Simulation summary

| Crystal | Symmetry | Case | Functional | Remark | Result |
|---|---|---|---|---|---|
| Si₃N₄/Al₀.₂₅Ga₀.₇₅N system (polar Al₀.₂₅Ga₀.₇₅N orientations) | - | N dangling bond (backed by two Si and one Ga) (charge 0; spin moment 1 μB; 1.1 Å into the amorphous Si3N4 from the interface at the metal face (0001) of Al0.25Ga0.75N; nearest its centre are N at 0.0 Å, Si at 1.8 Å and Si at 1.8 Å) in a stack | PBEsol on HSE06 geometries | atoms' shifts narrowly missed their lab check; one small model of the interface | initial-state N 1s binding energy shift due to the defect, for a single atom 0.0 Å from the defect centre 0.15 eV; initial-state contribution to the defect-induced Si 2p binding-energy shift ΔEB, averaged over 2 atoms at a distance of 1.8 Å from the defect center -0.13 eV; initial-state Ga 2p binding energy shift due to the defect, for a single atom 2.0 Å from the defect centre -0.09 eV; initial-state N 1s binding energy shift due to the defect, for a single atom 2.5 Å from the defect centre 0.32 eV; initial-state N 1s binding energy shift due to the defect, for a single atom 2.6 Å from the defect centre 0.20 eV; initial-state N 1s binding energy shift due to the defect, for a single atom 2.7 Å from the defect centre 0.06 eV |
| amorphous gallium-zinc oxide (5:1 Ga:Zn) | - | O atom (bonded to 2 Ga and 2 Zn; 2.82 Å from the defect) at interstitial H (charge -1; as a hydroxyl; nearest metals Ga at 2.4 Å, Zn at 2.5 Å, Zn at 2.5 Å, Ga at 2.6 Å and Ga at 2.7 Å) | HSE06 on r²SCAN geometries | such values missed their lab check; a learned potential made the glass; metals trap two of the electrons; includes a lasting rearrangement of the glass; the sign means little, as η is near 1 | ¹⁷O C_Q 3.13 MHz |
| Ta-terminated (0001) face of θ-TaN | - | ordered monolayer of the thiol C18H38S (R-SH → RS* + ½ H2, R = octadecyl), grafting density 5.38 molecules/nm², 2 per simulation cell | rev-vdW-DF2 | - | count of tail torsion angles in the gauche state 0 per cell; ⟨N_bonds⟩ (molecule–surface) 3 per molecule; average distance from the adsorbate's S to the surface Ta atoms it is bonded to 2.53 Å |
| β-phase Si₃N₄(0001) with surface group densities of 6.0 nm⁻² (NH₂) and 6.0 nm⁻² (NH) | - | reaction N-MoF5* + NH3 + NH3 → N-MoF4(NH2)* + NH3·HF (co-reactant's ligand exchange; following N-H* + MoF6 → N-MoF5* + HF; the grafted Mo is bonded to one N of the surface; one surface proton has also moved), 1.50 nm² simulation cell | ωB97M-V//r²SCAN+rVV10 | r2SCAN+rVV10 missed its lab check on barriers; the relay never takes the proton | Ea, largest rise from a local minimum to a saddle point 0.75 eV |
| the aqueous equilibrium [Sn(C2H4NO2)(OH)3(H2O)] + C2H5NO2 ⇌ [Sn(C2H4NO2)2(OH)2] + 2 H2O | - | ligand, in any protonation state: glycinate | LC-ωPBE-D3(BJ)/SMD//B3LYP-D4 with no outer waters | not checked against measurements, and ωB97M-V/SMD's mean absolute error on binding constants is 9.3 log units | log10(Keq) at T = 25 °C 7.8 |
| near-interface V_Ge for HfO₂/SiO₂ on Si₀.₇₅Ge₀.₂₅(001) with the in-plane lattice constant of Si | - | 1.7 Å into the Si0.75Ge0.25 from interface 4, the lower (001) face of Si0.75Ge0.25 against SiO2, at a site bonded to 4 Si, Fermi level at the VBM of Si0.75Ge0.25, against Ge | r2SCAN meta-GGA | one site in one model; includes a wider rearrangement of the stack; the defect moves or rebonds away from this site; not checked against measurements | ΔHf (q = 0) 1.12 eV; ΔHf (q = -1) 2.08 eV |
| 4H-SiC | P63mc | Be on Si's site next to N on C's site, 4H polytype, charge -1, on the Si site with 4 C at 1.89 to 1.90 Å and the C site with 4 Si at 1.88 to 1.90 Å | r2SCAN meta-GGA | such values missed their lab check | C 1s ΔBE (initial state, defective minus perfect crystal, 3-atom average at 2.4 Å from the defect center) -1.27 eV; C 1s ΔBE (initial state, defective minus perfect crystal, 3-atom average at 3.9 Å from the defect center) -0.22 eV |
| thermal ALD, film: CoSi₂, starting surface: CoSi₂(110), mixed Co/Si termination, pulse sequence: CoCl₂, SiH₂Cl₂ | - | doses: 10 Pa for 2 s then 100 Pa for 10 s, with 5 s purges | a mean-field microkinetic model on rev-vdW-DF2 (worse than guessing on published processes) | this model missed its lab check; growth may be false or begin too cold, as the functionals may put it too far downhill; growth from the precursor alone may be false; some by-products' volatility is assumed; saturation is unsure, as dense layers rebuild the surface; rests on which adsorbates are assumed to crowd each other; the precursor would condense; the film may be impure; the window has gaps; a dose's limit may be the assumed depth at some temperatures; near this end, growth may be false, as a reactant would probably just condense | lower limit of the ALD temperature window (scanned from 50 to 400 °C) 125 °C |